hexagonal Laves phase Be₂Mo, (10-11) facet, terminated by Mo over 2 Be by r2SCAN → work function 4.0 eV
AsNiTe₄ [P2/m, #10] by r2SCAN+rVV10 → energy of exfoliation 23.7 meV Å⁻², exfoliation energy 100 meV/atom, exfoliation energy E_exf referenced to a more stable stacking sequence 26.7 meV Å⁻², single-layer electronic density of states at the Fermi energy 0.56 per eV per atom, work function of the layer 4.89 eV
Mg₃MoN₄ [Pmn2₁, #31], Mo-on-Mg antisite (Mo_{Mg}), site 4b at 0.25 0.33 0.5, in equilibrium with the phases into which the crystal would decompose by r2SCAN with HSE06 band edges → E_form at the VBM (q = -2) 12.28 eV
MgSO4 [Cmcm], (110) surface, ending in O over S and 2 O, from the bulk band edges by r2SCAN → ionization potential (IP) 10.7 eV
InSiTe₃ [C2/m, #12] by r2SCAN+rVV10 with HSE06 band edges → p-type Fermi-level pinning energy relative to the valence band maximum 0.00 eV, n-type doping limit below the CBM -0.35 eV
LuCuAs2 [P4/nmm], (100) surface, ending in LuCuAs2 over LuCuAs2 by r2SCAN → work function 4.2 eV
CaGa2O4 [P21/c], interstitial Ga by r2SCAN with HSE06 band edges (remark: further charges may be stable) → zero-phonon energy for hole capture at a centre of charge +1 2.75 eV, E_rel (h⁺ capture at q = +1) 1.36 eV, ⟨ħω⟩ (h⁺ capture, initial q = +1) 50 meV, lower limit on the Huang–Rhys factor for hole capture by a center of charge +1 27.5, classical NMP hole-capture barrier (initial charge state +1) 0.35 eV, free-to-bound emission peak (radiative hole capture, initial q = +1) 1.39 eV
LaPd₄Sb [Cmmm, #65], (001) facet, terminated by LaPd₂ over Pd₂Sb by r2SCAN → work function 4.0 eV
As₂Mg [I4₁22, #98], (211) facet, terminated by a half-occupied layer of As over MgAs, from the bulk band edges by r2SCAN → ionization potential (IP) 5.0 eV
CdMg₆O₈Zn [P4/mmm, #123], N dopant on an O site (N_{O}), site 2f at 0 0.5 0 by r2SCAN with HSE06 band edges → (0/1-) thermodynamic transition level above the valence band edge 1.14 eV, (0/1-) thermodynamic transition level below the conduction band edge 1.83 eV
Cu(IO3)2 [P21], (100) surface, ending in O over O and O, from the bulk band edges by HSE06 → electron affinity χ 4.5 eV
AgCa₅O₆ [C2/m, #12], (131) facet, terminated by AgCa5O6 over AgCa5O6, from the bulk band edges by r2SCAN → ionization potential (IP) 4.0 eV
Sn₅Te₆ [C2/m, #12], (131) facet, terminated by Sn₅Te₆ over Sn₅Te₆ by r2SCAN+rVV10 → work function 4.7 eV
CsGdS₂ [R-3m, #166], (10-11) facet, terminated by a half-occupied layer of Cs over S by r2SCAN+rVV10 → energy of occupied surface states above the valence band maximum 0.17 eV, isotropic surface stress f (tensile positive) 0.4 N/m
β-trisilicon tetranitride, C dopant on a N site next to a P dopant on a Si site (C_{N}–P_{Si}) by PBE0 (remark: some electrons of C_N–P_Si(-4) may be the host's own; C_N–P_Si(-4) may not be converged) → (2-/4-) thermodynamic transition level above the valence band edge 5.95 eV
zinc-blende gallium monoarsenide, Mg dopant on a Ga site next to a Sn dopant on a Ga site (Mg_{Ga}–Sn_{Ga}) by HSE06 → binding energy E_b (Mg_{Ga}¹⁻ + Sn_{Ga}¹⁺ ⇌ (Mg_{Ga}–Sn_{Ga})⁰, energy released on pairing) 0.28 eV
InOF [Fddd], (001) surface, ending in half a plane of F over O, from the bulk band edges by HSE06 → electron affinity χ 6.2 eV
AgBaLaSSe₂ [Cmcm, #63], La vacancy (V_{La}) by HSE06 (remark: further charges may be stable) → (3+/1+) thermodynamic transition level above the valence band edge 0.29 eV, (3+/1+) thermodynamic transition level below the conduction band edge 2.02 eV, (1+/1-) thermodynamic transition level above the valence band edge 0.41 eV, (1+/1-) thermodynamic transition level below the conduction band edge 1.90 eV, (1-/3-) thermodynamic transition level above the valence band edge 1.29 eV, (1-/3-) thermodynamic transition level below the conduction band edge 1.02 eV
hexagonal perovskite rubidium nickel trichloride, (21-30) facet, terminated by Cl over Cl, Rb and Cl, from the bulk band edges by HSE06 → ionization potential (IP) 7.6 eV
luberoite (Pt₅Se₄), isolated Al impurity by r2SCAN (remark: it replaces Pt) → enthalpy of dissolution per solute atom at saturation 1.24 eV, solute misfit volume 1.2 Å³ per solute atom
Sr2RhSbO6 [P21/c], La on Sr's site by DD-RSH-CAM → (1+/0) thermodynamic transition level above the valence band edge 2.89 eV, (1+/0) thermodynamic transition level below the conduction band edge 0.10 eV
ε-dititanium nitride, vacancy-mediated N self-diffusion, path: the easiest that leads in all three directions by r2SCAN on a learned potential's paths → migration energy for three-dimensional diffusion 3.27 eV
InO₆Sr₂Ta [C2/m, #12], Li dopant on a Sr site (Li_{Sr}) by r2SCAN with HSE06 band edges → FWHM at 300 K of the luminescence from electron capture by a centre of charge 0 0.67 eV
MgCu2-type Zn₂Zr, (100) facet, terminated by a half-occupied layer of Zn over Zr by r2SCAN → sphere-integrated magnetic moment of the topmost zirconium atoms 0.52 μ_B